Computed values

crystal, case, method, remark, dopant segregation energy ΔE_seg from the middle of the film (negative when favoured) [eV per N]
"substrate-free HfO2 film with a thickness of 6 cation layers, cut parallel to the (001) plane of the polar Pca21 crystal", "polar axis c, 1×2 cell, with 2 × (OH⁻ added on the positive face and H⁺ added on the negative face), doped with 1 N for O and 1 F for O per 52 Å² cell, dopants in the outermost cation layer at the polarization's positive face", r2SCAN+rVV10, this method missed its lab check; includes a lasting rearrangement of the host, -1.656